First-principles data

With r2SCAN meta-GGA, we obtain for Bi3 Ga2 Mg3 (Fmmm, #69) (remark: doubtful: the cell and its end members may not have kept one structure) a GaBi3–GaMg3 mixing energy (Pm-3m endmembers as reference) of -58.88 meV per atom.